{"compound": "4H-silicon carbide", "system": "substitutional As on the Si site next to substitutional Cl on the C site (As_{Si}–Cl_{C}), on the hexagonal site of C and the hexagonal site of Si, net spin 0 μB at charge +2 and 1 μB at charge +1, in a metastable form at charge +2", "method": "HSE06", "remark": "depends on the cell's size; such energies were too low in their lab check", "vertical optical emission energy, conduction band to defect, charge +2 before capture [eV]": 0.61, "E_opt (vertical), electron photoionization to the conduction band from charge +1 [eV]": 1.55, "classical (Franck-Condon) emission energy for radiative hole capture at charge +1 [eV]": 1.59, "vertical photoionisation energy for hole release from charge state +2 [eV]": 2.53}
{"compound": "bare β-Ga2O3 (010) surface", "system": "C atom (bonded to H and 2 C; one of 4 alike) of intact adsorbed HfCp(NMe2)3, coverage 0.73 per nm²", "method": "PBEsol ΔSCF on r²SCAN+rVV10 geometries", "remark": "its lab check passed, but had no case like this; the surface is metastable, as it has a lower form; partly dissociated, with a bond stretched by over 18%; a bond of the surface opens", "C 1s core-level binding energy (CLBE, from the surface's pre-adsorption vacuum level, aligned to one measured peak) [eV]": 289.35}